underdense amorphous InGaZnO4 of density 4.75 g/cm³, Ga atom (bonded to 5 O; to 4 O without the defect; 2.44 Å from the defect) at interstitial H (charge -1; as a hydroxyl; nearest metals Ga at 2.4 Å, Zn at 2.6 Å, In at 2.8 Å, Zn at 3.3 Å and Zn at 3.4 Å)
functional: HSE06 on r²SCAN geometries
remark: such values missed their lab check; a learned potential made the glass; metals trap two of the electrons, and in HSE06 such forms are almost never as stable as charge +1; includes a lasting rearrangement of the glass
gallium-71 quadrupolar coupling C_Q: -32.1 MHz